Relaxed structures from a DFT study of these cases:
- bis(ethylcyclopentadienyl)ruthenium adsorbed on a full inhibitor layer of 1,2-ethanedithiol (bound by ethanedithiol → C2H5S2* + ½ H2; 6.1 per nm²) on bare Cu(111)
- the reaction [C2H4S2]H* + Ru(EtCp)2 → [C2H4S2]Ru(EtCp)* + EtCpH (Ru(EtCp)2 = bis(ethylcyclopentadienyl)ruthenium) at a full inhibitor layer of 1,2-ethanedithiol (bound by ethanedithiol → C2H5S2* + ½ H2; 6.1 per nm²) on bare Cu(111)
- the reaction Ru(EtCp)2 → C14H17Ru* + H* (by C-H scission; Ru(EtCp)2 = bis(ethylcyclopentadienyl)ruthenium) at a full inhibitor layer of 1,2-ethanedithiol (bound by ethanedithiol → C2H5S2* + ½ H2; 6.1 per nm²) on bare Cu(111)
- the reaction Ru(EtCp)2 → Ru(EtCp)* + EtCp* (Ru(EtCp)2 = bis(ethylcyclopentadienyl)ruthenium) at a full inhibitor layer of 1,2-ethanedithiol (bound by ethanedithiol → C2H5S2* + ½ H2; 6.1 per nm²) on bare Cu(111)
- bis(ethylcyclopentadienyl)ruthenium adsorbed on a full inhibitor layer of 1,2-ethanedithiol (bound by ethanedithiol → C2H5S2* + ½ H2; 6.1 per nm²), less one molecule per cell, on bare Cu(111)
- the reaction [C2H4S2]H* + Ru(EtCp)2 → [C2H4S2]Ru(EtCp)* + EtCpH (Ru(EtCp)2 = bis(ethylcyclopentadienyl)ruthenium) at a full inhibitor layer of 1,2-ethanedithiol (bound by ethanedithiol → C2H5S2* + ½ H2; 6.1 per nm²), less one molecule per cell, on bare Cu(111)
- the reaction Ru(EtCp)2 → C14H17Ru* + H* (by C-H scission; Ru(EtCp)2 = bis(ethylcyclopentadienyl)ruthenium) at a full inhibitor layer of 1,2-ethanedithiol (bound by ethanedithiol → C2H5S2* + ½ H2; 6.1 per nm²), less one molecule per cell, on bare Cu(111)
- the reaction Ru(EtCp)2 → Ru(EtCp)* + EtCp* (Ru(EtCp)2 = bis(ethylcyclopentadienyl)ruthenium) at a full inhibitor layer of 1,2-ethanedithiol (bound by ethanedithiol → C2H5S2* + ½ H2; 6.1 per nm²), less one molecule per cell, on bare Cu(111)

They can include metastable forms and reference structures, such as a clean host or a free molecule. Learned potentials proposed many of the starting structures, and made any amorphous part.

A slab (C32Cu108H63RuS18), relaxed in r2SCAN+rVV10 with the first 54 atoms held:
222
Lattice="13.0813 0 0 -6.5407 11.3288 0 0 0 32.5" pbc="T T F"
Cu 2.907 0 6
Cu 7.267 0 6
Cu 11.628 0 6
Cu 0.727 1.259 6
Cu 5.087 1.259 6
Cu 9.448 1.259 6
Cu -1.454 2.518 6
Cu 2.907 2.518 6
Cu 7.267 2.518 6
Cu 0.727 3.776 6
Cu 5.087 3.776 6
Cu 9.448 3.776 6
Cu -1.454 5.035 6
Cu 2.907 5.035 6
Cu 7.267 5.035 6
Cu -3.634 6.294 6
Cu 0.727 6.294 6
Cu 5.087 6.294 6
Cu -1.454 7.553 6
Cu 2.907 7.553 6
Cu 7.267 7.553 6
Cu -3.634 8.811 6
Cu 0.727 8.811 6
Cu 5.087 8.811 6
Cu -5.814 10.07 6
Cu -1.453 10.07 6
Cu 2.907 10.07 6
Cu 1.454 0 8.056
Cu 5.814 0 8.056
Cu 10.174 0 8.056
Cu -0.727 1.259 8.056
Cu 3.634 1.259 8.056
Cu 7.994 1.259 8.056
Cu 1.454 2.518 8.056
Cu 5.814 2.518 8.056
Cu 10.174 2.518 8.056
Cu -0.727 3.776 8.056
Cu 3.634 3.776 8.056
Cu 7.994 3.776 8.056
Cu -2.907 5.035 8.056
Cu 1.454 5.035 8.056
Cu 5.814 5.035 8.056
Cu -0.727 6.294 8.056
Cu 3.634 6.294 8.056
Cu 7.994 6.294 8.056
Cu -2.907 7.553 8.056
Cu 1.454 7.553 8.056
Cu 5.814 7.553 8.056
Cu -5.087 8.811 8.056
Cu -0.727 8.811 8.056
Cu 3.634 8.811 8.056
Cu -2.907 10.07 8.056
Cu 1.454 10.07 8.056
Cu 5.814 10.07 8.056
Cu 10.911 1.248 10.117
Cu 2.183 1.258 10.104
Cu 6.535 1.267 10.096
Cu 0.004 2.497 10.105
Cu 4.355 2.501 10.1
Cu 8.711 2.49 10.085
Cu 2.173 3.764 10.134
Cu 6.518 3.767 10.136
Cu 10.899 3.757 10.112
Cu 0.006 5.034 10.103
Cu 4.357 5.041 10.094
Cu 8.724 5.014 10.109
Cu -2.18 6.275 10.087
Cu 2.175 6.273 10.094
Cu 6.53 6.267 10.082
Cu -0.009 7.543 10.137
Cu 4.339 7.547 10.125
Cu 8.718 7.534 10.117
Cu -2.18 8.807 10.1
Cu 2.173 8.822 10.09
Cu 6.546 8.792 10.112
Cu -4.356 10.048 10.094
Cu -0.003 10.05 10.102
Cu 4.353 10.049 10.081
Cu -2.187 11.318 10.134
Cu 2.161 11.326 10.127
Cu 6.543 11.314 10.114
Cu 7.254 0.021 12.146
Cu 9.473 1.238 12.146
Cu 5.094 1.299 12.145
Cu 9.47 3.722 12.139
Cu -1.442 5.043 12.118
Cu 7.285 5.014 12.142
Cu 2.917 5.072 12.142
Cu 9.466 6.177 12.142
Cu -1.438 7.522 12.144
Cu 7.286 7.494 12.142
Cu 2.875 7.572 12.131
Cu -3.627 8.822 12.144
Cu 5.102 8.792 12.137
Cu 7.286 9.958 12.146
Cu 2.858 10.104 12.149
Cu -3.618 11.307 12.143
Cu 5.122 11.294 12.132
Cu 0.746 1.265 12.154
Cu 11.649 2.429 12.172
Cu 2.919 2.458 12.167
Cu 7.227 2.554 12.173
Cu 0.756 3.761 12.15
Cu 5.069 3.8 12.16
Cu 0.741 6.237 12.174
Cu 5.035 6.334 12.157
Cu 0.739 8.842 12.164
Cu -1.447 9.999 12.155
S -0.702 3.684 13.904
S 6.43 6.32 13.945
S -2.945 7.508 13.88
S 4.29 10.148 13.908
S -0.783 11.249 13.922
S -5.106 11.253 13.909
S 8.651 2.545 13.952
S 3.553 3.696 13.959
S 1.301 7.484 13.984
H 3.484 7.999 14.877
H 3.126 6.254 14.977
H 5.228 2.413 15.142
H 8.288 4.624 15.13
C 2.728 7.257 15.146
H 6.117 8.431 15.09
H 10.62 0.83 15.23
H 0.653 2.196 15.218
H 10.001 4.135 15.182
H 5.565 4.16 15.217
H 7.783 7.83 15.244
H 0.91 10.052 15.165
H 7.687 0.49 15.253
H 3.118 0.916 15.324
C 4.789 3.397 15.322
C 8.971 3.789 15.296
C 6.73 7.552 15.3
H -1.323 8.522 15.345
H -3.253 10.482 15.257
C 0.413 11.011 15.328
H 12.233 0.082 15.392
C 0.295 3.212 15.39
H 1.145 3.892 15.432
H -1.245 6.753 15.416
C -1.919 7.611 15.417
C 4.617 11.221 15.385
C -3.966 11.3 15.379
H -3.574 8.428 16.523
H -1.368 2.577 16.622
C 8.731 3.109 16.627
C -0.577 3.329 16.62
H 5.32 6.624 16.646
H -3.423 6.672 16.639
C 6.378 6.9 16.622
C 2.297 7.461 16.579
C -2.857 7.607 16.602
H 3.063 10.345 16.601
C 4.146 10.476 16.616
C -0.361 11.055 16.628
C -4.788 11.176 16.643
H 1.004 0.641 16.695
H 5.606 0.648 16.73
H 7.708 2.726 16.679
C 4.091 3.478 16.664
H -1.031 4.321 16.66
H 1.828 8.436 16.727
H 4.61 9.49 16.681
H -5.311 10.218 16.691
H -1.058 10.218 16.701
H 9.414 2.271 16.783
H 3.295 2.735 16.751
H 3.633 4.455 16.836
H 6.966 5.994 16.786
S 1.157 6.145 17.113
H 3.169 7.406 17.235
H -0.881 7.171 17.89
S 5.218 3.087 18.044
H 5.929 4.228 17.991
H 10.172 4.455 18.013
H 7.712 0.81 18.102
S 0.412 3.088 18.144
S 8.845 4.241 18.053
S 6.638 7.999 18.06
H -3.049 10.322 18.075
S 0.704 10.878 18.092
S 11.021 0.02 18.182
S 2.724 0.1 18.163
S -2.006 7.871 18.199
H 7.937 7.713 18.257
H 5.757 10.939 18.316
H 1.51 6.14 18.413
H -0.327 2.069 18.619
H 4.831 6.018 19.186
H 3.683 8.456 19.471
C 3.881 6.221 19.656
C 3.284 7.513 19.82
H 0.415 8.577 19.945
H 3.193 4.193 20.303
C 3.02 5.257 20.267
C 2.046 7.356 20.529
H 5.37 9.479 20.737
C 1.892 5.955 20.803
C 1.067 8.448 20.819
H 1.615 9.391 20.914
H 7.034 10.061 20.911
H 7.017 7.616 21.245
H 1.063 5.501 21.324
C 6.197 9.601 21.44
Ru 3.714 6.673 21.771
H -0.421 7.327 21.936
C 6.605 8.257 22.03
C 0.208 8.212 22.052
H -0.451 9.063 22.229
H 5.876 10.297 22.217
H 6.206 5.398 22.577
C 5.497 7.514 22.711
H 7.414 8.412 22.755
C 5.464 6.099 22.929
H 0.834 8.066 22.935
C 4.328 8.061 23.334
H 4.048 9.104 23.348
C 4.292 5.777 23.675
C 3.587 6.992 23.925
H 3.988 4.79 23.989
H 2.659 7.087 24.469

A slab (C18Cu108H45S18), relaxed in r2SCAN+rVV10 with the first 54 atoms held:
189
Lattice="13.0813 0 0 -6.5407 11.3288 0 0 0 25" pbc="T T F"
Cu 2.907 0 6
Cu 7.267 0 6
Cu 11.628 0 6
Cu 0.727 1.259 6
Cu 5.087 1.259 6
Cu 9.448 1.259 6
Cu -1.454 2.518 6
Cu 2.907 2.518 6
Cu 7.267 2.518 6
Cu 0.727 3.776 6
Cu 5.087 3.776 6
Cu 9.448 3.776 6
Cu -1.454 5.035 6
Cu 2.907 5.035 6
Cu 7.267 5.035 6
Cu -3.634 6.294 6
Cu 0.727 6.294 6
Cu 5.087 6.294 6
Cu -1.454 7.553 6
Cu 2.907 7.553 6
Cu 7.267 7.553 6
Cu -3.634 8.811 6
Cu 0.727 8.811 6
Cu 5.087 8.811 6
Cu -5.814 10.07 6
Cu -1.453 10.07 6
Cu 2.907 10.07 6
Cu 1.454 0 8.056
Cu 5.814 0 8.056
Cu 10.174 0 8.056
Cu -0.727 1.259 8.056
Cu 3.634 1.259 8.056
Cu 7.994 1.259 8.056
Cu 1.454 2.518 8.056
Cu 5.814 2.518 8.056
Cu 10.174 2.518 8.056
Cu -0.727 3.776 8.056
Cu 3.634 3.776 8.056
Cu 7.994 3.776 8.056
Cu -2.907 5.035 8.056
Cu 1.454 5.035 8.056
Cu 5.814 5.035 8.056
Cu -0.727 6.294 8.056
Cu 3.634 6.294 8.056
Cu 7.994 6.294 8.056
Cu -2.907 7.553 8.056
Cu 1.454 7.553 8.056
Cu 5.814 7.553 8.056
Cu -5.087 8.811 8.056
Cu -0.727 8.811 8.056
Cu 3.634 8.811 8.056
Cu -2.907 10.07 8.056
Cu 1.454 10.07 8.056
Cu 5.814 10.07 8.056
Cu 10.912 1.244 10.117
Cu 2.182 1.253 10.093
Cu 6.538 1.264 10.092
Cu 0.001 2.501 10.093
Cu 4.355 2.5 10.093
Cu 8.715 2.491 10.085
Cu 2.169 3.764 10.129
Cu 6.52 3.768 10.126
Cu 10.9 3.76 10.122
Cu 0.003 5.041 10.107
Cu 4.357 5.042 10.088
Cu 8.731 5.014 10.118
Cu -2.179 6.275 10.1
Cu 2.173 6.277 10.091
Cu 6.533 6.268 10.08
Cu -0.008 7.544 10.138
Cu 4.341 7.549 10.126
Cu 8.717 7.53 10.118
Cu -2.181 8.805 10.101
Cu 2.176 8.825 10.092
Cu 6.547 8.794 10.121
Cu -4.361 10.049 10.094
Cu -0.002 10.048 10.101
Cu 4.353 10.048 10.082
Cu -2.187 11.316 10.13
Cu 2.163 11.324 10.13
Cu 6.539 11.309 10.115
Cu 7.258 0.013 12.147
Cu 9.481 1.231 12.142
Cu 0.736 1.269 12.123
Cu 5.092 1.297 12.134
Cu 2.905 2.446 12.146
Cu 0.741 3.762 12.145
Cu 5.072 3.798 12.143
Cu -1.438 5.049 12.145
Cu 7.292 5.008 12.133
Cu 2.909 5.07 12.123
Cu 7.281 7.497 12.146
Cu 2.881 7.573 12.127
Cu -3.636 8.815 12.13
Cu 5.1 8.797 12.148
Cu -3.612 11.302 12.135
Cu 5.116 11.279 12.143
Cu 11.654 2.419 12.168
Cu 7.222 2.55 12.154
Cu 9.47 3.715 12.158
Cu 0.748 6.246 12.185
Cu 9.463 6.182 12.167
Cu 5.038 6.333 12.151
Cu -1.422 7.529 12.15
Cu 0.752 8.835 12.162
Cu -1.446 9.992 12.156
Cu 7.283 9.966 12.168
Cu 2.871 10.101 12.166
S 8.614 2.471 13.933
S -0.753 3.718 13.91
S 3.575 3.679 13.912
S 6.442 6.279 13.93
S -2.898 7.491 13.881
S -0.784 11.232 13.913
S -5.086 11.279 13.892
S 1.336 7.458 14.02
S 4.277 10.143 13.965
H 3.678 7.629 14.676
H 2.986 6.032 15.037
H 10.647 0.951 15.098
C 2.814 7.108 15.095
H 6.012 8.328 15.137
H 5.184 2.388 15.175
H 0.868 2.543 15.245
H 8.285 4.517 15.167
H 7.723 7.852 15.243
H 0.738 9.861 15.182
H -3.442 10.129 15.228
C 11.191 0.033 15.326
H 12.265 0.227 15.278
H 7.718 0.259 15.281
C 4.745 3.378 15.324
C 8.908 3.638 15.346
H 9.962 3.928 15.314
H 5.531 4.135 15.255
C 6.695 7.492 15.309
C 0.354 10.871 15.337
H 3.258 0.561 15.38
C 0.357 3.499 15.382
H 1.092 4.305 15.357
H -1.423 6.356 15.416
C -3.993 11.06 15.377
C -1.996 7.281 15.492
H -1.302 8.118 15.584
H 9.363 6.413 16.444
C 2.586 7.581 16.511
H 2.476 8.664 16.539
H 7.491 2.625 16.623
H 3.155 2.739 16.644
H -1.265 2.776 16.612
C 8.542 2.924 16.631
C -0.477 3.532 16.642
C 3.958 3.479 16.613
H 5.389 6.387 16.608
C 6.411 6.776 16.614
C -3.032 7.249 16.595
H -3.612 8.174 16.608
H -5.602 10.23 16.55
H -1.316 10.362 16.627
C 4.225 10.749 16.644
C -4.863 11.033 16.613
C -0.431 11 16.624
H 1.149 0.651 16.744
H 3.479 4.456 16.715
H 3.141 10.624 16.674
H 5.769 0.699 16.775
H 9.145 2.026 16.781
H -0.936 4.512 16.792
H 7.083 5.929 16.764
H 4.687 9.771 16.795
H 3.441 7.305 17.135
S 1.078 6.826 17.213
H 0.625 9.292 17.887
S 11.124 0.456 18.098
S 0.493 3.102 18.123
S 4.958 3.141 18.1
S 8.705 3.987 18.1
H 1.262 4.208 18.098
H 5.671 4.281 18.097
S 6.541 7.865 18.075
S 0.578 10.627 18.093
S -3.938 10.667 18.138
H 12.444 0.203 18.166
H 3.243 0.519 18.231
H 10.048 3.969 18.173
S -2.366 6.978 18.266
H 7.831 7.608 18.367
H -1.79 8.189 18.398
H 1.432 6.934 18.506

A slab (C32Cu108H63RuS18), relaxed in r2SCAN+rVV10 with the first 54 atoms held:
222
Lattice="13.0813 0 0 -6.5407 11.3288 0 0 0 32.5" pbc="T T F"
Cu 2.907 0 6
Cu 7.267 0 6
Cu 11.628 0 6
Cu 0.727 1.259 6
Cu 5.087 1.259 6
Cu 9.448 1.259 6
Cu -1.454 2.518 6
Cu 2.907 2.518 6
Cu 7.267 2.518 6
Cu 0.727 3.776 6
Cu 5.087 3.776 6
Cu 9.448 3.776 6
Cu -1.454 5.035 6
Cu 2.907 5.035 6
Cu 7.267 5.035 6
Cu -3.634 6.294 6
Cu 0.727 6.294 6
Cu 5.087 6.294 6
Cu -1.454 7.553 6
Cu 2.907 7.553 6
Cu 7.267 7.553 6
Cu -3.634 8.811 6
Cu 0.727 8.811 6
Cu 5.087 8.811 6
Cu -5.814 10.07 6
Cu -1.453 10.07 6
Cu 2.907 10.07 6
Cu 1.454 0 8.056
Cu 5.814 0 8.056
Cu 10.174 0 8.056
Cu -0.727 1.259 8.056
Cu 3.634 1.259 8.056
Cu 7.994 1.259 8.056
Cu 1.454 2.518 8.056
Cu 5.814 2.518 8.056
Cu 10.174 2.518 8.056
Cu -0.727 3.776 8.056
Cu 3.634 3.776 8.056
Cu 7.994 3.776 8.056
Cu -2.907 5.035 8.056
Cu 1.454 5.035 8.056
Cu 5.814 5.035 8.056
Cu -0.727 6.294 8.056
Cu 3.634 6.294 8.056
Cu 7.994 6.294 8.056
Cu -2.907 7.553 8.056
Cu 1.454 7.553 8.056
Cu 5.814 7.553 8.056
Cu -5.087 8.811 8.056
Cu -0.727 8.811 8.056
Cu 3.634 8.811 8.056
Cu -2.907 10.07 8.056
Cu 1.454 10.07 8.056
Cu 5.814 10.07 8.056
Cu 8.703 -0.001 10.124
Cu 10.91 1.243 10.112
Cu 2.182 1.256 10.101
Cu 6.536 1.267 10.093
Cu 0.006 2.494 10.098
Cu 4.357 2.502 10.095
Cu 8.714 2.49 10.082
Cu 2.175 3.764 10.127
Cu 6.52 3.771 10.125
Cu 10.901 3.759 10.114
Cu 0.003 5.036 10.098
Cu 4.361 5.047 10.093
Cu 8.724 5.014 10.105
Cu -2.178 6.277 10.095
Cu 2.173 6.272 10.086
Cu 6.534 6.273 10.095
Cu -0.02 7.547 10.137
Cu 4.349 7.545 10.128
Cu 8.714 7.537 10.125
Cu -2.182 8.81 10.113
Cu 2.17 8.825 10.086
Cu 6.548 8.791 10.12
Cu -4.355 10.045 10.098
Cu -0.005 10.049 10.106
Cu 4.355 10.044 10.079
Cu -2.187 11.319 10.136
Cu 6.544 11.313 10.114
Cu 7.256 0.021 12.143
Cu 9.477 1.238 12.146
Cu 5.094 1.3 12.143
Cu 9.469 3.724 12.137
Cu 0.754 3.763 12.131
Cu 5.077 3.802 12.144
Cu 7.283 5.016 12.142
Cu -1.44 5.05 12.132
Cu 2.917 5.076 12.132
Cu 9.461 6.176 12.132
Cu 2.883 7.571 12.097
Cu 7.284 9.969 12.148
Cu 2.861 10.103 12.143
Cu -3.617 11.307 12.142
Cu 5.117 11.285 12.127
Cu 0.745 1.268 12.158
Cu 11.654 2.42 12.155
Cu 2.918 2.455 12.152
Cu 7.222 2.557 12.153
Cu 0.741 6.246 12.156
Cu 5.047 6.332 12.188
Cu -1.461 7.53 12.169
Cu 7.286 7.501 12.175
Cu -3.63 8.827 12.164
Cu 0.743 8.838 12.167
Cu 5.101 8.798 12.156
Cu -1.444 10.012 12.17
S 8.635 2.525 13.926
S -0.721 3.712 13.885
S 3.583 3.698 13.927
S -3.009 7.526 13.908
S 4.265 10.163 13.932
S -5.097 11.284 13.912
S -0.756 11.269 13.941
S 6.443 6.371 13.995
S 1.167 7.479 13.984
H 3.509 7.813 14.581
H 2.951 6.16 14.921
C 2.692 7.219 14.996
H 10.854 0.978 15.063
H 7.83 0.334 15.177
H 3.139 1.051 15.225
H 5.208 2.459 15.217
H 0.892 2.56 15.249
H 10.05 4.005 15.213
H 5.607 4.197 15.161
H 8.356 4.557 15.214
H 5.802 8.353 15.218
H 0.789 9.948 15.23
H 12.349 0.042 15.312
C 4.805 3.47 15.314
C 9.011 3.689 15.321
H 1.129 4.319 15.316
H 7.542 8.039 15.348
H -1.63 8.893 15.318
H -3.233 10.617 15.298
C 0.449 10.981 15.333
C 4.718 11.323 15.31
C 2.597 0.113 15.362
C 0.387 3.521 15.357
C 6.552 7.583 15.41
C -2.025 7.882 15.433
H -1.188 7.184 15.453
C 2.452 7.645 16.421
H 2.181 8.699 16.486
H 1.017 0.847 16.637
H -1.21 2.807 16.619
C 8.764 2.939 16.613
C -0.462 3.603 16.604
C 4.081 3.682 16.626
H -0.977 4.566 16.645
H -3.812 8.342 16.576
H 3.075 10.784 16.609
C 4.165 10.756 16.598
C -0.267 11.225 16.645
C 1.808 0.096 16.653
H 9.359 2.024 16.659
H 7.71 2.662 16.699
H 3.261 2.974 16.75
H 3.648 4.683 16.689
H 5.371 6.343 16.713
C 6.321 6.886 16.741
C -2.909 7.733 16.654
H 4.492 9.723 16.747
H -1.15 10.59 16.725
H 5.948 0.931 16.758
H -3.218 6.694 16.793
H -5.203 10.454 16.834
H 7.123 6.165 16.943
H 3.372 7.489 16.99
S 1.115 6.639 17.145
H -0.829 7.903 17.81
H 5.824 4.554 18.018
S 11.261 0.328 18.089
S 2.835 0.562 18.085
S 0.531 3.433 18.132
S 5.149 3.39 18.077
H 10.435 3.778 18.122
S 9.101 3.94 18.095
S 6.282 8.16 18.061
H -2.97 10.758 18.13
S 0.72 10.771 18.113
H 7.983 0.574 18.199
S -2.065 8.334 18.161
H 5.758 10.832 18.349
H 0.08 2.2 18.437
H 1.38 6.909 18.435
H 3.58 6.055 18.527
H 3.472 8.792 18.788
H 8.47 7.098 18.92
C 3.667 6.635 19.431
H -4.861 9.647 19.433
C 3.582 8.068 19.58
H 7.262 4.88 19.906
C 8.362 6.89 19.982
Ru 5.581 7.277 20.234
C 7.286 5.884 20.304
H -3.727 6.609 20.371
C -4.829 9.46 20.512
C 3.84 6.088 20.727
C 7.787 8.071 20.741
H -3.762 9.511 20.77
H 3.967 10.504 20.827
C 3.693 8.408 20.945
H 1.301 0.2 20.964
H 3.925 5.036 20.953
H 6.414 10.484 20.988
C -5.606 10.541 21.245
C 3.518 9.78 21.513
H 2.444 10.004 21.51
C 6.775 6.198 21.594
C 3.893 7.179 21.654
C 7.06 7.585 21.835
H 6.267 5.529 22.274
H -5.518 10.445 22.33
H 4.038 7.087 22.72
H 6.735 8.153 22.695
C 4.061 9.961 22.923
H 5.13 9.749 22.963
H 3.912 10.987 23.261
H 3.555 9.304 23.633

A slab (C25Cu108H53RuS18), relaxed in r2SCAN+rVV10 with the first 54 atoms held:
205
Lattice="13.0813 0 0 -6.5407 11.3288 0 0 0 32.5" pbc="T T F"
Cu 2.907 0 6
Cu 7.267 0 6
Cu 11.628 0 6
Cu 0.727 1.259 6
Cu 5.087 1.259 6
Cu 9.448 1.259 6
Cu -1.454 2.518 6
Cu 2.907 2.518 6
Cu 7.267 2.518 6
Cu 0.727 3.776 6
Cu 5.087 3.776 6
Cu 9.448 3.776 6
Cu -1.454 5.035 6
Cu 2.907 5.035 6
Cu 7.267 5.035 6
Cu -3.634 6.294 6
Cu 0.727 6.294 6
Cu 5.087 6.294 6
Cu -1.454 7.553 6
Cu 2.907 7.553 6
Cu 7.267 7.553 6
Cu -3.634 8.811 6
Cu 0.727 8.811 6
Cu 5.087 8.811 6
Cu -5.814 10.07 6
Cu -1.453 10.07 6
Cu 2.907 10.07 6
Cu 1.454 0 8.056
Cu 5.814 0 8.056
Cu 10.174 0 8.056
Cu -0.727 1.259 8.056
Cu 3.634 1.259 8.056
Cu 7.994 1.259 8.056
Cu 1.454 2.518 8.056
Cu 5.814 2.518 8.056
Cu 10.174 2.518 8.056
Cu -0.727 3.776 8.056
Cu 3.634 3.776 8.056
Cu 7.994 3.776 8.056
Cu -2.907 5.035 8.056
Cu 1.454 5.035 8.056
Cu 5.814 5.035 8.056
Cu -0.727 6.294 8.056
Cu 3.634 6.294 8.056
Cu 7.994 6.294 8.056
Cu -2.907 7.553 8.056
Cu 1.454 7.553 8.056
Cu 5.814 7.553 8.056
Cu -5.087 8.811 8.056
Cu -0.727 8.811 8.056
Cu 3.634 8.811 8.056
Cu -2.907 10.07 8.056
Cu 1.454 10.07 8.056
Cu 5.814 10.07 8.056
Cu 8.701 -0.001 10.126
Cu 2.183 1.256 10.1
Cu 6.534 1.264 10.095
Cu 10.911 1.251 10.114
Cu 0.007 2.497 10.105
Cu 4.354 2.5 10.096
Cu 8.713 2.489 10.088
Cu 2.17 3.765 10.134
Cu 6.518 3.764 10.132
Cu 10.902 3.761 10.114
Cu 0.008 5.039 10.105
Cu 4.356 5.04 10.092
Cu 8.725 5.01 10.104
Cu -2.18 6.278 10.087
Cu 2.176 6.275 10.095
Cu 6.529 6.265 10.075
Cu -0.007 7.546 10.138
Cu 4.34 7.547 10.127
Cu 8.716 7.532 10.114
Cu -2.184 8.807 10.102
Cu 2.173 8.825 10.093
Cu 6.544 8.794 10.117
Cu -4.358 10.046 10.095
Cu -0.003 10.048 10.106
Cu 4.351 10.054 10.077
Cu -2.189 11.316 10.134
Cu 6.545 11.315 10.114
Cu 7.257 0.018 12.146
Cu 5.087 1.297 12.142
Cu 9.476 3.718 12.142
Cu 7.296 5.007 12.134
Cu -1.439 5.062 12.12
Cu 2.916 5.074 12.141
Cu 9.458 6.176 12.133
Cu -1.43 7.53 12.142
Cu 7.266 7.484 12.132
Cu 2.882 7.577 12.132
Cu -3.64 8.813 12.148
Cu 5.087 8.81 12.136
Cu -3.626 11.299 12.141
Cu 5.131 11.301 12.124
Cu 9.478 1.235 12.151
Cu 0.748 1.269 12.159
Cu 11.656 2.434 12.163
Cu 2.911 2.453 12.155
Cu 7.225 2.546 12.169
Cu 0.745 3.768 12.155
Cu 5.064 3.793 12.153
Cu 0.753 6.251 12.181
Cu 5.039 6.341 12.158
Cu 0.746 8.841 12.176
Cu -1.454 9.996 12.156
Cu 7.281 9.958 12.158
Cu 2.862 10.105 12.151
S -0.767 3.733 13.9
S 3.535 3.683 13.944
S 6.411 6.143 13.936
S -2.929 7.497 13.863
S 4.27 10.279 13.935
S -5.102 11.292 13.924
S -0.769 11.252 13.912
S 8.639 2.55 13.953
S 1.277 7.494 14.015
H 3.515 8.019 14.793
H 6.055 8.328 14.838
H 3.135 6.289 14.982
H 7.75 7.852 15.007
H 10.889 1.086 15.104
C 2.757 7.304 15.121
C 6.72 7.514 15.133
H 3.233 0.988 15.182
H 5.143 2.381 15.203
H 5.57 4.11 15.175
H 9.942 4.142 15.225
H 8.216 4.584 15.189
H 0.872 10.074 15.237
C 2.637 0.09 15.348
H 7.644 0.514 15.3
H 0.693 2.411 15.266
C 4.756 3.396 15.32
C 8.923 3.763 15.33
H -3.251 10.546 15.283
C 11.189 0.07 15.374
C 0.268 3.407 15.395
H 1.074 4.141 15.407
H -1.448 8.594 15.403
C 0.37 11.036 15.367
H 12.275 0.014 15.475
H -1.267 6.834 15.474
C -1.993 7.649 15.451
H -3.737 8.355 16.522
H 3.949 9.754 16.544
C 1.854 0.131 16.64
H -1.401 2.756 16.597
C 8.702 3.045 16.644
C -0.618 3.516 16.619
C 4.056 3.608 16.644
H -1.088 4.502 16.649
H -3.472 6.613 16.628
H 5.489 6.56 16.646
C 6.438 7.099 16.568
C -2.968 7.582 16.605
C 2.397 7.586 16.562
C 3.925 10.838 16.578
C -0.458 11.102 16.633
H 2.889 11.171 16.64
H 5.536 0.712 16.72
H 1.19 0.998 16.656
H 7.683 2.652 16.695
H 3.592 4.595 16.7
H 1.941 8.572 16.675
H -1.191 10.295 16.664
H 9.392 2.207 16.769
H 3.266 2.871 16.803
H -5.294 10.56 16.757
H 7.234 6.479 16.989
S 1.254 6.309 17.194
H 3.307 7.566 17.171
S 6.277 8.704 17.429
H 12.437 0.254 17.706
H 5.925 4.486 17.829
H -0.982 7.29 17.907
H 10.131 4.413 18.014
S 2.871 0.363 18.132
S 5.18 3.388 18.063
S 8.816 4.142 18.096
H -3.078 10.48 18.133
S 0.357 3.273 18.155
S -2.156 7.891 18.212
S 0.506 10.872 18.162
S 4.692 11.246 18.224
H 7.516 0.801 18.252
H 1.589 6.392 18.49
H -0.557 2.522 18.794
Ru 4.982 9.067 19.212
H 3.836 6.419 19.286
H 2.146 8.582 19.33
C 3.948 7.321 19.873
C 3.061 8.461 19.892
H 2.456 11.131 20.296
C 5.014 7.593 20.769
C 3.557 9.41 20.849
H 5.863 6.955 20.961
H 11.246 0.586 21.203
C 2.904 10.708 21.202
C 4.784 8.89 21.353
C 10.38 0.397 21.841
H 2.065 10.505 21.877
H 9.864 1.343 22.003
H 5.438 9.384 22.055
H 10.746 0.048 22.808
